DFT results

r2SCAN+rVV10 predicts that CaNi3ZnAl (space group No. 10) has a heat of formation of -0.32 eV per atom.
HSE gives Ca2Rh3Zn (space group No. 166) (remark: doubtful: it includes the strain energy of another functional's geometry) a heat of formation of -0.53 eV per atom.
r²SCAN gives Os2B3 (space group No. 194) a heat of formation of -0.27 eV per atom.
HSE gives CsKAgF5 (space group No. 47) (remark: doubtful: it relaxed to a cell whose proportions differ from the given one's by over 8%) a heat of formation of -1.96 eV per atom.
r²SCAN predicts that Au3PS4 (space group No. 31) (remark: doubtful: it relaxed to a cell whose proportions differ from the given one's by over 8%) has a heat of formation of -0.08 eV per atom.
r²SCAN predicts that HfPd2O6 (space group P-31m) has a heat of formation of -1.52 eV per atom.
r²SCAN gives InAl3AsPSb2 (space group No. 8) a heat of formation of -0.36 eV per atom.
DFT-LDA predicts that Sc2InAlN4 (space group No. 6) (remark: doubtful: it includes the strain energy of another functional's geometry) has a heat of formation of -1.63 eV per atom.
r²SCAN predicts that Al3PAs2 (space group No. 156) has a heat of formation of -0.66 eV per atom.
SOGGA11 predicts that V3MoN4 (space group P-6m2) has a heat of formation of -1.02 eV per atom.
WC predicts that dititanium carbide (space group No. 162) (remark: doubtful: it includes the strain energy of another functional's geometry) has a heat of formation of -0.65 eV per atom.
GGA-PBEsol predicts that Cu3In2 (space group No. 164) has a heat of formation of 0.02 eV per atom.
MACE-MPA-0 (machine-learned potential) gives V2CP MAX phase (space group P63/mmc) a heat of formation of -0.72 eV per atom.
HSE predicts that HfNb3Ru2N6 (space group No. 156) has a heat of formation of -0.47 eV per atom.
PET-OMAD-S (machine-learned potential) gives lithium hydrogen selenide (space group No. 160) a heat of formation of -0.60 eV per atom.
DFT-LDA predicts that SrAg2Se2 (space group No. 164) (remark: doubtful: it includes the strain energy of another functional's geometry) has a heat of formation of -0.82 eV per atom.
GGA-PBEsol gives CrAu5 (space group No. 65) a heat of formation of 0.05 eV per atom.
r²SCAN gives Ca6PtO8 (space group Fm-3m) a heat of formation of -2.76 eV per atom.
HSE predicts that Al3P2As (space group No. 119) has a heat of formation of -0.69 eV per atom.
HSE gives LaCN2F (space group No. 63) (remark: doubtful: it includes the strain energy of another functional's geometry) a heat of formation of -1.78 eV per atom.
HSE gives ZnLaPt2Al2 (space group No. 164) a heat of formation of -1.03 eV per atom.
HSE gives ordered CrTe0.75Se1.25 (space group No. 146) (remark: doubtful) a heat of formation of -0.50 eV per atom.
SCAN predicts that Ba8Ge2AsP (space group No. 139) (remark: doubtful: it includes the strain energy of another functional's geometry) has a heat of formation of -0.77 eV per atom.
MACE-MPA-0 (machine-learned potential) gives Sc4Pd3PtZn2 (space group Cm) a heat of formation of -0.80 eV per atom.